Task: estimate the PBEsol ΔSCF on r2SCAN+rVV10 geometries result for a C atom (bonded to O and Co, and to Cu of the surface; one of 4 alike) of intact adsorbed Co2(CO)8 on bare Cu(111) (coverage 1.14 per nm²) (remark: its lab check passed, but had no case like this; at best metastable, as a reacted form is lower).
Answer: C 1s binding energy (referenced to the Fermi level, calibrated to one measured line) 285.96 eV

Task: estimate the PBEsol ΔSCF on r2SCAN+rVV10 geometries result for a C atom (bonded to 3 H and Si) of intact adsorbed SiMeCl3 on bare Mo(110) (coverage 0.89 per nm²) (remark: its lab check passed, but had no case like this; at best metastable, as a reacted form is lower).
Answer: C 1s binding energy (referenced to the Fermi level, calibrated to one measured line) 284.92 eV